TiN(111), with a full layer of O in the places of the next N, and H on one O in three versus amorphous SiO2 with 4.1 OH per nm², initial uptake of tetraisopropoxohafnium with no inhibitor, precursor at 10 Pa by transition-state theory on rev-vdW-DF2//r2SCAN+rVV10 (no better than guessing on published processes) (remark: this method missed its lab check on sticking probabilities; first steps on ideal surfaces, not a film's selectivity; one patch of a glass that a learned potential made; the slab has a lower form; this approach missed its lab check on selectivity; uptake on oxidised TiN may be too high) -> orders of magnitude in uptake-rate ratio, oxidized TiN over SiO2, at 150 °C 0.0, orders of magnitude in uptake-rate ratio, oxidized TiN over SiO2, at 250 °C 0.0, orders of magnitude in uptake-rate ratio, oxidized TiN over SiO2, at 350 °C 0.2